DFT results

MgZrRu4 in F-43m | r²SCAN+D3(BJ)-ATM | DOS near E$_F$ (about ±0.2 eV) 1.059 states/eV per atom